formula & space group & system & method & remark & result \\
\hline
quartz (silica) & #154 & boron interstitial defect, total magnetic moment 1 μB for q = +2 and 0 μB for q = +1, metastable configuration at q = +1 & DD-r2SCAN & one charge is never the lowest (negative U); one vibration describes it poorly; such values missed their lab check & Huang-Rhys parameter for charge state +2, from the relaxed geometry of charge state +1 75; effective phonon frequency ħΩ for charge state +2 in the +2/+1 configuration coordinate diagram 42 meV; Huang-Rhys parameter for charge state +1, from the relaxed geometry of charge state +2 78; effective phonon frequency ħΩ for charge state +1 in the +2/+1 configuration coordinate diagram 29 meV; FWHM at 0 K of the luminescence from electron capture by a centre of charge +2 0.56 eV; luminescence band width at 0 K for capture of a hole by the defect with charge +1 0.69 eV \\
4H-silicon carbide & - & arsenic dopant on a silicon site next to a hydrogen interstitial defect, at the k site of the Si sublattice, magnetization 0 μB (charge state +2) and 1 μB (charge state +1), metastable geometry in charge state +2 & r²SCAN & one charge is never the lowest (negative U); the pair isn't bound at some charges; one vibration describes it poorly; such values missed their lab check & Huang-Rhys parameter for charge state +2, from the relaxed geometry of charge state +1 8.2; effective phonon frequency ħΩ for charge state +2 in the +2/+1 configuration coordinate diagram 154 meV; effective phonon frequency ħΩ for charge state +1 in the +2/+1 configuration coordinate diagram 147 meV \\